DFT results

compound, symmetry, theory, remark, highest zone-center phonon frequency [cm⁻¹]
Cu5Ag2, I4/mmm, PBEsol, without LO-TO splitting, 247